Computed values

| Crystal | Space group | Functional | Remark | Magnetization M [μB per atom] |
|---|---|---|---|---|
| Au | No. 220 | r²SCAN | - | 0.00 |
| Sb12SiO20 | No. 197 | HSE06 | - | 0.00 |
| InPd | No. 194 | r2SCAN+rVV10 | - | 0.00 |
| PtIrSi | No. 129 | r²SCAN | - | 0.00 |
| Ta3Ru2 | P4/nmm | r²SCAN | the magnetic order is undecided | 0.08 |
| Ta2SrSi4O14 | No. 35 | r²SCAN | - | 0.00 |
| VAgRb2Se4 | No. 70 | r2SCAN+rVV10 | - | 0.00 |
| CuAgSr2O4 | No. 12 | r2SCAN+U | - | 0.00 |
| PdFeO2 | No. 166 | r2SCAN+U | - | 0.00 |
| CrLiN2 | No. 122 | SCAN | - | 0.25 |
| BeCoB | No. 189 | r²SCAN | - | 0.00 |
| Ta2CaCN2 | No. 194 | r²SCAN | - | 0.00 |
| LiB2C2 | No. 58 | r²SCAN | - | 0.00 |
| Ni4Nb2O9 | Pbcn | r2SCAN+U | - | 0.00 |
| OF7P | No. 6 | r2SCAN+rVV10 | - | 0.00 |
| ilmenite-type TlSbO3 | - | HSE06+D3 | - | 0.00 |